Calculated properties

Compound  System  Theory  Remark  Result
α-cristobalite SiO2(101) with surface Si-H at 4.9 per square nanometre  O atom (in C5H9O2; bonded to H and C; donating an H bond to O) of reacted acetylacetone (enol) (turned into C5H9O2 (with H from the slab, on Si)), coverage 0.61 per nm²  r²SCAN ΔSCF on r²SCAN+rVV10 geometries  its lab check passed, but had no case like this; other products may be lower  O 1s core-level binding energy (CLBE, from the surface's pre-adsorption vacuum level, aligned to one measured peak) 538.07 eV; ΔEB(O 1s) relative to the substrate line 0.34 eV; O 1s BE shift from the substrate line (initial-state part only) 0.10 eV; final-state contribution to the O 1s core-level shift relative to the substrate peak 0.24 eV
hydroxylated m-HfO2(-111) surface with terminal OH, bridging OH and H2O coverages of 2.3, 2.3 and 2.3 nm⁻²  surface O atom (bonded to H and Hf, and to Hf of the adsorbate; accepting an H bond from O; 0.3 Å below the adsorbate-free surface's top heavy atom) beside intact adsorbed Hf(NEtMe)4, coverage 0.76 per nm²  r²SCAN ΔSCF on r²SCAN+rVV10 geometries  its lab check passed, but had no case like this; at best metastable, as a reacted form is lower; a bond of the surface opens  O 1s core-level binding energy (CLBE, from the surface's pre-adsorption vacuum level, aligned to one measured peak) 536.00 eV; ΔEB(O 1s) relative to the substrate line 1.26 eV; O 1s BE shift from the substrate line (initial-state part only) 0.55 eV; final-state contribution to the O 1s core-level shift relative to the substrate peak 0.71 eV
hydroxylated α-Al2O3(0001) (15.3 bridging OH/nm²)  surface O atom (bonded to 2 Al, and to Al of the adsorbate; level with the adsorbate-free surface's top heavy atom; one of 2 alike) beside the adsorbed product of the step (O)2AlCl* + H2O → (O)2Al(OH)* + HCl (earlier: AlCl3 monomer binds at O-H and loses Cl as HCl, then the grafted group loses Cl as HCl to another O-H), coverage 0.73 per nm²  r²SCAN ΔSCF on r²SCAN+rVV10 geometries  its lab check passed, but had no case like this; the product may have lower forms  O 1s core-level binding energy (CLBE, from the surface's pre-adsorption vacuum level, aligned to one measured peak) 534.10 eV; ΔEB(O 1s) relative to the substrate line -0.14 eV; O 1s BE shift from the substrate line (initial-state part only) -0.65 eV; final-state contribution to the O 1s core-level shift relative to the substrate peak 0.51 eV
hydroxyl-covered monoclinic ZrO2(-111) with a bridging OH density of 4.5 × 10¹⁴ cm⁻²  surface O atom (bonded to 3 Zr, and to Zr of the adsorbate; 1.0 Å below the adsorbate-free surface's top heavy atom; one of 2 alike) beside the adsorbed product of the step O-H* + O-Zr(NMe2)3* → (O)2Zr(NMe2)2* + HNMe2 (earlier: Zr(NMe2)4 binds at O-H and loses NMe2 as HNMe2), coverage 0.75 per nm²  r²SCAN ΔSCF on r²SCAN+rVV10 geometries  its lab check passed, but had no case like this; the product may have lower forms  O 1s core-level binding energy (CLBE, from the surface's pre-adsorption vacuum level, aligned to one measured peak) 534.26 eV; ΔEB(O 1s) relative to the substrate line -0.41 eV; O 1s BE shift from the substrate line (initial-state part only) -0.28 eV; final-state contribution to the O 1s core-level shift relative to the substrate peak -0.13 eV
hydroxylated wurtzite ZnO(0001), with 5.6 bridging OH per nm²  surface O atom (bonded to H and Zn; accepting an H bond from O; 0.6 Å above the adsorbate-free surface's top heavy atom) beside intact adsorbed Si2H6, coverage 0.92 per nm²  HSE06 ΔSCF on r²SCAN+rVV10 geometries  its lab check passed, but had no case like this; the slab has an unscreened polarization field; the slab's own field lowers the top's lines by roughly 0.2 eV against the substrate's; at best metastable, as a reacted form is lower; a bond of the surface opens  O 1s core-level binding energy (CLBE, from the surface's pre-adsorption vacuum level, aligned to one measured peak) 534.23 eV; ΔEB(O 1s) relative to the substrate line 1.11 eV